Calculated properties

SiC (space group P63mc), Mo on Si's site at the threading edge (a-type) dislocation, 4H polytype, Burgers vector 1/3⟨11-20⟩, line along [0001], glide plane (1-100), lowest core structure found, one defect per 10.1 Å of line by dielectric-dependent r2SCAN hybrid on r2SCAN geometries (remark: the same calculation in r2SCAN missed its lab check in Si; may not be converged with the cell's size; a better reconstructed core would probably bind less) => binding energy to the dislocation (positive if they attract, charge 0) 3.70 eV